Calculated properties

Task: estimate the TASK on r²SCAN geometries result for heavily doped GaP (F-43m) with 3.12% substitution of Ga by Tl ([Tl] = 7.7×10²⁰ cm⁻³) (periodic charge-neutral doping, pristine r2SCAN lattice constants, SOC not included) (remark: not checked against measurements).
Answer: CBM-referenced L-valley energy of the dopant-free host 0.232 eV, shift of the L-point conduction band valley relative to E_C after doping -0.003 eV, CBM-referenced Gamma-valley energy of the dopant-free host 0.797 eV and shift of the Γ-point conduction band valley relative to E_C after doping -0.017 eV

Q: What does LAK on r²SCAN geometries give for ZnTe (F-43m) at 6.25% Br occupancy of the Te site (1.1×10²¹ Br atoms per cm³) (without spin-orbit coupling, r2SCAN+rVV10 cell size and shape kept as before doping, periodically spaced neutral dopants) (remark: not checked against measurements)?
A: The CBM-referenced L-valley energy of the dopant-free host is 0.256 eV and the shift of the L-point conduction band valley relative to E_C after doping is 0.212 eV.

Q: What does DFT (r2SCAN) give for heavily doped GaAs (F-43m) with 1.56% substitution of Ga by Al ([Al] = 3.4×10²⁰ cm⁻³) (periodic charge-neutral doping, pristine r2SCAN lattice constants, SOC not included) (remark: not checked against measurements)?
A: The CBM-referenced L-valley energy of the dopant-free host is 0.410 eV and the shift of the L-point conduction band valley relative to E_C after doping is -0.008 eV.

Q: What does LAK on r²SCAN geometries give for heavily doped GaSb (F-43m) with 1.56% substitution of Sb by O ([O] = 2.7×10²⁰ cm⁻³) (periodic neutral dopants, r2SCAN+rVV10 lattice of the undoped material, dopant site symmetry 3m, SOC not included) (remark: not checked against measurements; another form is close in energy, and other methods may prefer it)?
A: The CBM-referenced L-valley energy of the dopant-free host is 0.129 eV and the energy of the conduction-band valley 0.81 of the way from the zone centre to X in the undoped crystal, measured from the conduction-band edge is 0.464 eV.

Task: estimate the LAK on r²SCAN geometries result for heavily doped ZnTe (F-43m) with 1.56% substitution of Te by N ([N] = 2.8×10²⁰ cm⁻³) (without spin-orbit coupling, r2SCAN+rVV10 cell size and shape kept as before doping, periodically spaced neutral dopants) (remark: not checked against measurements).
Answer: CBM-referenced L-valley energy of the dopant-free host 0.255 eV

Q: What does LAK on r²SCAN geometries give for heavily doped GaAs (F-43m) with 3.12% substitution of Ga by Sc ([Sc] = 6.9×10²⁰ cm⁻³) (periodic charge-neutral doping, pristine r2SCAN lattice constants, SOC not included) (remark: not checked against measurements)?
A: The CBM-referenced L-valley energy of the dopant-free host is 0.269 eV and the shift of the L-point conduction band valley relative to E_C after doping is -0.006 eV.

Task: estimate the HSE06 on r²SCAN geometries result for GaAs (F-43m) with F on 6.25% of the As sites (1.4×10²¹ cm⁻³) (periodic array of neutral dopants, at the undoped r2SCAN lattice, site symmetry mm2, no spin-orbit coupling) (remark: not checked against measurements; the host is distorted throughout the cell).
Answer: CBM-referenced L-valley energy of the dopant-free host 0.414 eV and shift of the L-point conduction band valley relative to E_C after doping -0.182 eV

Q: What does HSE06 on r²SCAN geometries give for GaSb (F-43m) at 6.25% Ge occupancy of the Sb site (1.1×10²¹ Ge atoms per cm³) (without spin-orbit coupling, r2SCAN+rVV10 cell size and shape kept as before doping, periodically spaced neutral dopants) (remark: not checked against measurements)?
A: The CBM-referenced L-valley energy of the dopant-free host is 0.178 eV, the shift of the L-point conduction band valley relative to E_C after doping is 0.024 eV, the energy of the conduction-band valley 0.81 of the way from the zone centre to X in the undoped crystal, measured from the conduction-band edge is 0.527 eV and the change with doping in the height above the conduction band edge of the valley lying 0.81 of the way from Γ to X is 0.037 eV.

Q: What does HSE06 on r²SCAN geometries give for heavily doped SiGe (F-43m) with 1.56% substitution of Si by S ([S] = 3.7×10²⁰ cm⁻³) (ordered alloy host, periodically repeated neutral impurities of -43m point symmetry, r2SCAN lattice of the dopant-free host, spin-orbit coupling not included) (remark: not checked against measurements; another form is close in energy, and other methods may prefer it; its carriers are neither clearly free nor bound)?
A: The CBM-referenced L-valley energy of the dopant-free host is 0.427 eV.

Q: What does DFT (r2SCAN) give for heavily doped GaAs (F-43m) with 1.56% substitution of Ga by Y ([Y] = 3.4×10²⁰ cm⁻³) (periodic charge-neutral doping, pristine r2SCAN lattice constants, SOC not included) (remark: not checked against measurements)?
A: The CBM-referenced L-valley energy of the dopant-free host is 0.410 eV and the shift of the L-point conduction band valley relative to E_C after doping is -0.004 eV.

Task: estimate the LAK on r²SCAN geometries result for SiGe (F-43m) with V on 6.25% of the Si sites (1.5×10²¹ cm⁻³) (ordered alloy, periodic array of neutral dopants, at the undoped r2SCAN lattice, no spin-orbit coupling) (remark: not checked against measurements).
Answer: CBM-referenced L-valley energy of the dopant-free host 0.450 eV

Q: What does LAK on r²SCAN geometries give for heavily doped GaSb (F-43m) with 3.12% substitution of Ga by Ca ([Ca] = 5.5×10²⁰ cm⁻³) (periodic neutral dopants, r2SCAN+rVV10 lattice of the undoped material, dopant site symmetry 3m, SOC not included) (remark: not checked against measurements; another form is close in energy, and other methods may prefer it)?
A: The CBM-referenced L-valley energy of the dopant-free host is 0.126 eV, the shift of the L-point conduction band valley relative to E_C after doping is -0.043 eV, the energy of the conduction-band valley 0.81 of the way from the zone centre to X in the undoped crystal, measured from the conduction-band edge is 0.455 eV and the change with doping in the height above the conduction band edge of the valley lying 0.81 of the way from Γ to X is -0.110 eV.

Q: What does LAK on r²SCAN geometries give for SiGe (F-43m) with O on 6.25% of the Si sites (1.5×10²¹ cm⁻³) (ordered alloy, periodic array of neutral dopants, at the undoped r2SCAN lattice, site symmetry mm2, no spin-orbit coupling) (remark: not checked against measurements; the host is distorted throughout the cell; another form is close in energy, and other methods may prefer it)?
A: The CBM-referenced L-valley energy of the dopant-free host is 0.451 eV.

Task: estimate the TASK on r²SCAN geometries result for heavily doped SiGe (F-43m) with 1.56% substitution of Si by O ([O] = 3.7×10²⁰ cm⁻³) (ordered alloy host, periodically repeated neutral impurities of 3m point symmetry, r2SCAN lattice of the dopant-free host, spin-orbit coupling not included) (remark: not checked against measurements; another form is close in energy, and other methods may prefer it).
Answer: CBM-referenced L-valley energy of the dopant-free host 0.541 eV and shift of the L-point conduction band valley relative to E_C after doping -0.007 eV

Task: estimate the HSE06 on r²SCAN geometries result for GaAs (F-43m) with B on 3.12% of the Ga sites (6.9×10²⁰ cm⁻³) (periodic array of neutral dopants, at the undoped r2SCAN lattice, no spin-orbit coupling) (remark: not checked against measurements).
Answer: CBM-referenced L-valley energy of the dopant-free host 0.411 eV and shift of the L-point conduction band valley relative to E_C after doping 0.052 eV